Simulation summary

gaseous ZrCl(OH)3⁺, doublet, cation of: chlorotrihydroxozirconium
functional: ωB97X-D3(BJ)
remark: a structure keeps a stray imaginary mode
Zr–Cl interatomic distance: 2.461 Å
min. Zr-O distance (centre to ligand): 1.872 Å
maximum centre-to-ligand Zr–O distance: 1.990 Å
smallest chlorine–zirconium–oxygen angle: 66 degrees
maximum bond angle θ(Cl-Zr-O): 116 degrees
smallest angle subtended at zirconium by two bonded oxygen atoms: 116 degrees

gaseous ZrCl3(NEt2)⁺, doublet, cation of: trichloro(diethylamido)zirconium
functional: ωB97X-D3(BJ)
center–ligand internuclear distance R(Zr–Cl): 2.287 Å
Zr–N interatomic distance: 2.214 Å
smallest angle subtended at zirconium by two bonded chlorine atoms: 110 degrees
widest Cl–Zr–Cl angle: 115 degrees
smallest chlorine–zirconium–nitrogen angle: 102 degrees
maximum bond angle θ(Cl-Zr-N): 109 degrees

the gas-phase ligand exchange ZrCl4 + SiH3N(CH3)2 → Zr(N(CH3)2)Cl3 + SiH3Cl
functional: ωB97X-D3(BJ)
R_Zr–Cl (reacting bond in reactant 1): 2.31 Å
Mayer bond order of the first reactant's reacting zirconium–chlorine bond: 1.12
Zr Hirshfeld charge (first reactant): 0.63 e
r(Si-N) for the reacting bond of reactant 2: 1.72 Å
BO_Mayer(Si–N) of the reacting bond in reactant 2: 1.11
Hirshfeld partial charge on the Si atom of the second reactant: 0.34 e

gaseous ZrCl2(NH2)2, name: diamidodichlorozirconium
functional: ωB97X-D3(BJ)
center–ligand internuclear distance R(Zr–Cl): 2.360 Å
center–ligand internuclear distance R(Zr–N): 2.012 Å
bond angle ∠(Cl–Zr–Cl): 113 degrees
smallest chlorine–zirconium–nitrogen angle: 109 degrees
maximum bond angle θ(Cl-Zr-N): 110 degrees
bond angle ∠(N–Zr–N): 105 degrees

transition state for the abstraction channel leading to ZrCl₃ + SiCl₄ in the gas-phase reaction of ZrCl₄ with SiCl₃, doublet PES
functional: ωB97X-D3(BJ)
breaking Zr–Cl bond length: 2.49 Å
Mayer bond order of the breaking Zr–Cl bond: 0.67
length of the developing silicon–chlorine bond: 2.47 Å
MBO of the forming Si–Cl bond: 0.52

post-reaction complex for the gas-phase ligand metathesis ZrCl₄ + Zn(C₂H₅)₂ → Zr(C₂H₅)Cl₃ + Zn(C₂H₅)Cl, multiplicity = 1
functional: ωB97X-D3(BJ)
Zr–Cl distance (bond broken in the reaction): 2.60 Å
Mayer bond order of the Zr–Cl bond broken in the reaction: 0.57
Zn–C distance (bond broken in the reaction): 4.87 Å
Mayer bond order of the Zn–C bond broken in the reaction: 0.00
Zr-C internuclear distance for the bond formed in going from reactants to products: 2.17 Å
Zr-C MBO (bond formed on reaction): 1.04

gaseous ZrCl2(NMe2)⁻, singlet, anion of: dichloro(dimethylamido)zirconium
functional: ωB97X-D3(BJ)
center–ligand internuclear distance R(Zr–Cl): 2.414 Å
Zr–N interatomic distance: 2.036 Å
bond angle ∠(Cl–Zr–Cl): 132 degrees
Cl–Zr–N interatomic angle: 114 degrees

gaseous ZrCl(NH2)3⁻, doublet, anion of: triamidochlorozirconium
functional: ωB97X-D3(BJ)
remark: the ion is at best metastable
Zr–Cl interatomic distance: 2.538 Å
min. Zr-N distance (centre to ligand): 2.103 Å
maximum centre-to-ligand Zr–N distance: 2.116 Å
smallest chlorine–zirconium–nitrogen angle: 92 degrees
maximum bond angle θ(Cl-Zr-N): 159 degrees
smallest angle subtended at zirconium by two bonded nitrogen atoms: 95 degrees

gaseous ZrCl3I, name: trichloroiodozirconium
functional: ωB97X-D3(BJ)
center–ligand internuclear distance R(Zr–Cl): 2.310 Å
Zr–I interatomic distance: 2.646 Å
smallest angle subtended at zirconium by two bonded chlorine atoms: 109 degrees
widest Cl–Zr–Cl angle: 110 degrees
smallest chlorine–zirconium–iodine angle: 109 degrees
maximum bond angle θ(Cl-Zr-I): 110 degrees

gaseous ZrCl4(NHMe2)⁻, doublet, anion of: tetrachloro(dimethylamine)zirconium
functional: ωB97X-D3(BJ)
center–ligand internuclear distance R(Zr–Cl): 2.466 Å
Zr–N interatomic distance: 2.451 Å
smallest angle subtended at zirconium by two bonded chlorine atoms: 94 degrees
widest Cl–Zr–Cl angle: 129 degrees
smallest chlorine–zirconium–nitrogen angle: 80 degrees
maximum bond angle θ(Cl-Zr-N): 175 degrees

gaseous ZrCl3(OSiH3)⁻, doublet, anion of: trichloro(siloxo)zirconium
functional: ωB97X-D3(BJ)
center–ligand internuclear distance R(Zr–Cl): 2.438 Å
Zr–O interatomic distance: 1.991 Å
smallest angle subtended at zirconium by two bonded chlorine atoms: 98 degrees
widest Cl–Zr–Cl angle: 135 degrees
smallest chlorine–zirconium–oxygen angle: 98 degrees
maximum bond angle θ(Cl-Zr-O): 136 degrees

pre-reaction complex of the gas-phase protolysis ZrCl₄ + HCOOH → Zr(HCOO)Cl₃ + HCl, multiplicity = 1
functional: ωB97X-D3(BJ)
Zr–Cl distance (bond broken in the reaction): 2.41 Å
Mayer bond order of the Zr–Cl bond broken in the reaction: 0.86
H–O distance (bond broken in the reaction): 0.99 Å
Mayer bond order of the H–O bond broken in the reaction: 0.88
Zr-O internuclear distance for the bond formed in going from reactants to products: 2.29 Å
Zr-O MBO (bond formed on reaction): 0.28

gaseous ZrCl3(OPh)⁻, doublet, anion of: trichloro(phenoxo)zirconium
functional: ωB97X-D3(BJ)
center–ligand internuclear distance R(Zr–Cl): 2.439 Å
Zr–O interatomic distance: 1.994 Å
smallest angle subtended at zirconium by two bonded chlorine atoms: 98 degrees
widest Cl–Zr–Cl angle: 135 degrees
smallest chlorine–zirconium–oxygen angle: 96 degrees
maximum bond angle θ(Cl-Zr-O): 137 degrees

post-reaction complex for the gas-phase ligand metathesis ZrCl₄ + Al(C₂H₅)₃ → Zr(C₂H₅)Cl₃ + Al(C₂H₅)₂Cl, multiplicity = 1
functional: ωB97X-D3(BJ)
Zr–Cl distance (bond broken in the reaction): 2.58 Å
Mayer bond order of the Zr–Cl bond broken in the reaction: 0.57
Al–C distance (bond broken in the reaction): 4.29 Å
Mayer bond order of the Al–C bond broken in the reaction: 0.00
Zr-C internuclear distance for the bond formed in going from reactants to products: 2.16 Å
Zr-C MBO (bond formed on reaction): 1.13

gaseous ZrCl2, name: zirconium dichloride
functional: ωB97X-D3(BJ)
center–ligand internuclear distance R(Zr–Cl): 2.353 Å
bond angle ∠(Cl–Zr–Cl): 146 degrees

gaseous ZrCl4(PH3)⁻, doublet, anion of: tetrachloro(phosphine)zirconium
functional: ωB97X-D3(BJ)
center–ligand internuclear distance R(Zr–Cl): 2.453 Å
Zr–P interatomic distance: 2.703 Å
smallest angle subtended at zirconium by two bonded chlorine atoms: 97 degrees
widest Cl–Zr–Cl angle: 136 degrees
smallest chlorine–zirconium–phosphorus angle: 79 degrees
maximum bond angle θ(Cl-Zr-P): 171 degrees